Calculated properties

| Formula | Functional | Calculated VBM–CBM gap [eV] |
|---|---|---|
| CaMn2O4 marokite | r2SCAN+U+rVV10 | 2.18 |